{"compound": "rhombohedral Fe3ScO6", "space_group": "R32, no. 155", "method": "hybrid DFT (HSE06)", "net magnetic moment μ [μB/atom]": 0.00}
{"compound": "Ta6Co6Si", "space_group": "P63/mmc", "method": "DFT (r2SCAN)", "net magnetic moment μ [μB/atom]": 0.00}
{"compound": "Al2ZrN3", "space_group": "R3m", "method": "DFT (r2SCAN)", "net magnetic moment μ [μB/atom]": 0.00}
{"compound": "orthorhombic Ta4CoN2", "space_group": "Cmcm, no. 63", "method": "DFT (r2SCAN)", "net magnetic moment μ [μB/atom]": 0.00}
{"compound": "Ba3Ir2O9", "space_group": "R-3m", "method": "DFT (r2SCAN)", "net magnetic moment μ [μB/atom]": 0.00}
{"compound": "orthorhombic Ti2GeO3", "space_group": "Imm2, no. 44", "method": "r2SCAN+U", "net magnetic moment μ [μB/atom]": 0.00}
{"compound": "monoclinic Zn3Ti2N4", "space_group": "P2_1/c, no. 14", "method": "DFT (r2SCAN)", "net magnetic moment μ [μB/atom]": 0.00}
{"compound": "tetragonal YNbCo", "space_group": "P4/nmm, no. 129", "method": "DFT (r2SCAN)", "net magnetic moment μ [μB/atom]": 0.00}
{"compound": "orthorhombic LaBiSbO6", "space_group": "Cmc2_1, no. 36", "method": "r2SCAN+rVV10", "net magnetic moment μ [μB/atom]": 0.00}
{"compound": "monoclinic PtGeO3", "space_group": "C2/c, no. 15", "method": "DFT (r2SCAN)", "net magnetic moment μ [μB/atom]": 0.00}
{"compound": "orthorhombic Sn(OH)Br", "space_group": "Pbam, no. 55", "method": "r2SCAN+rVV10", "net magnetic moment μ [μB/atom]": 0.00}
{"compound": "cubic CsSnBr3", "space_group": "Pm-3m", "method": "DFT (r2SCAN)", "net magnetic moment μ [μB/atom]": 0.00}
{"compound": "orthorhombic YSiF7", "space_group": "Pmmn, no. 59", "method": "r2SCAN+rVV10", "net magnetic moment μ [μB/atom]": 0.00}
{"compound": "tetragonal Cu3Pt2AlIr6S16", "space_group": "I-42m, no. 121", "method": "hybrid DFT (HSE06)", "net magnetic moment μ [μB/atom]": 0.00}
{"compound": "trigonal CaAlGe3", "space_group": "P-3m1, no. 164", "method": "DFT (r2SCAN)", "net magnetic moment μ [μB/atom]": 0.00}
{"compound": "rhombohedral Ge2O3", "space_group": "R-3c, no. 167", "method": "r2SCAN+U", "net magnetic moment μ [μB/atom]": 0.00}
{"compound": "Ba3Sn3N4", "space_group": "P-1", "method": "DFT (r2SCAN)", "net magnetic moment μ [μB/atom]": 0.00}
{"compound": "orthorhombic RuSbTe4", "space_group": "Pca2_1, no. 29", "method": "r2SCAN+rVV10", "net magnetic moment μ [μB/atom]": 0.00}
{"compound": "double perovskite Ba2ZnMoO6", "method": "DFT (r2SCAN)", "net magnetic moment μ [μB/atom]": 0.00}
{"compound": "Cu5O4", "space_group": "P-1", "method": "hybrid DFT (HSE06)", "net magnetic moment μ [μB/atom]": 0.00}
{"compound": "tetragonal SrMoO4", "method": "DFT (r2SCAN)", "net magnetic moment μ [μB/atom]": 0.00}
{"compound": "orthorhombic AgZn2InSe4", "space_group": "Pmn2_1, no. 31", "method": "r2SCAN+rVV10", "net magnetic moment μ [μB/atom]": 0.00}
{"compound": "tetragonal Co5Pd3", "space_group": "P4/nmm, no. 129", "method": "DFT (r2SCAN)", "remark": "the magnetic order is undecided", "net magnetic moment μ [μB/atom]": 1.34}
{"compound": "cubic Mn4B6O12Te", "space_group": "I-43m, no. 217", "method": "r2SCAN+U", "net magnetic moment μ [μB/atom]": 0.00}